First-principles data

| Formula | Space group | System | expt. | Method | Remark | Result |
|---|---|---|---|---|---|---|
| CdGeN2 | P3m1 | (11-20) surface, 6.6 Å film | - | PBEsol | - | average distance from each atom to its closest neighbor 1.899 angstrom; separation of the film's two opposite outermost atomic planes 5.615 angstrom; minimum atomic pair distance r_min 1.745 angstrom |
| Au-Cu-Sn compound AuCuSn2 | #44 | (010) face, 15.7-Å-thick slab | - | PBE | - | D(E) averaged from about 0.2 eV below to about 0.2 eV above E_F 0.425 states/eV per atom |
| (010) In3GaP2As2 surface | #8 | 10.4-Å-thick slab | - | PBEsol | - | E_surf 0.62 J/m^2 |
| copper gallium indium oxide (Cu2GaInO4) | #164 | neutral Ga vacancy defect (Vac_Ga), simulation box of 32 atoms | - | r²SCAN | - | theoretical widest gap in the density of states around E_F 0.423 eV; theoretical HOMO-LUMO gap 0.000 eV |
| Nb4S3Se2Te3 | #6 | - | - | PBE+D3(BJ) | - | average nearest-neighbor distance around Nb (CN = 6) 2.623 angstrom |
| t-HfO2 | - | - | HfO2 (phase not stated): smallest direct gap = 5.9 eV | HSE06@PBE | - | theoretical minimum vertical band gap 6.531 eV |
| sodium magnesium arsenide (NaMgAs) | #129 | (001) face, 14.2-Å-thick slab | - | PBEsol | - | VBM depth below vacuum 3.02 eV |
| 2H graphite (C) | - | N substitutional (N_C) (site 1 of 2), with 6.25% nitrogen | - | rev-vdW-DF2 | - | lattice parameter a 2.456 angstrom; unit-cell parameter c 6.563 angstrom; average nearest-neighbor distance at the 3-coordinate dopant site 1.416 angstrom; volumetric strain based on volume per atom -1.898 % |
| Al2SeS | R3m | P substituting for S (site 1 of 2), 1 in 8 | - | PBE+D3(BJ) | - | ΔE_sub 2.19 eV |
| In3Ga5As8 | Amm2 | neutral In-on-As antisite (site 1 of 5), 32-atom cell, from the pure elements | - | PBEsol | doubtful: it includes the strain energy of another functional's geometry | formation energy E_f 2.18 eV |
| ordered AlP0.375As0.625 | #8 | neutral As on the Al site (As_Al) (site 1 of 8), 32-atom cell, μ_i = μ_i(pure element) | - | MACE-MPA-0 (machine-learned potential) | - | formation energy E_f 1.89 eV |
| (11-20) hexagonal LiO surface | - | 7.9-Å-thick slab | - | LDA | - | electron affinity 3.08 eV |
| VSiC2 | P3m1 | neutral Si vacancy (site 1 of 2), 32-atom cell | - | PBE | doubtful: the average over energy may be far from the value at the Fermi level itself, and can even change the other way | D(E) averaged from about 0.4 eV below to about 0.4 eV above E_F 0.510 states/eV per atom |
| ZrPI | - | neutral Zr on the I site (Zr_I) in a sheet, simulation box of 36 atoms | - | PBEsol | doubtful | electron affinity 5.05 eV |
| TaWC2 | C2/m | (010) surface, 7.8 Å film | - | PBE | - | electron work function 4.44 eV |
| Hf2ZrS4Te2 | - | neutral Te-on-Hf antisite in a sheet, 36-atom cell | - | PBE | - | VBM depth below vacuum 5.56 eV |
| scandium indium nitride (Sc5InN6) | #12 | (100) face, 9.5-Å-thick slab | - | PBEsol | - | E_surf 2.78 J/m^2 |
| MgCdGe2P4 | I-4 | - | - | PBEsol | - | cell volume per atom 22.0 Å3/atom |
| MnCrAl2O4Cl4 | #42 | - | - | r2SCAN+rVV10 | - | E_form -2.30 eV atom⁻¹ |
| ZrSnS4 | Imma | - | - | GLLB-SC | - | electron band mass 0.34 m_e |
| MgCd2ZnTeSe3 | P1 | - | - | PBEsol | doubtful | average high-frequency dielectric constant 7.140; mean long-wavelength refractive index 2.672 |
| In2GaAlN4 | P21 | Zn substituting for Ga, 1 in 4 | - | PBE | doubtful: it includes the strain energy of another functional's geometry | ΔE_sub 1.93 eV |
| VWS2Se2 | - | sheet | - | vdW-DF2 | doubtful | electron work function 5.90 eV |
| (010) MoGeSi surface | #43 | 11.0-Å-thick slab | - | LDA | doubtful: it includes the strain energy of another functional's geometry | E_surf 1.77 J/m^2 |